CaPbSn2O6 (P4/mmm); DFT (r2SCAN); electron effective mass m* 0.27 m_e